At the r2SCAN shifted to the HSE06 gap level, Ge2Ta2O8(SO4) (Cc) shows a direct absorption onset at α = 1 μm⁻¹ of 6.02 eV, a computed E_onset − E_g of 0.12 eV, a direct absorption onset at α = 10 μm⁻¹ of 6.39 eV, an α_direct at λ = 589 nm of 0.00 per μm and a maximum theoretical PV efficiency for a 0.5-micrometer-thick absorber (direct absorption only) of 0.0 %.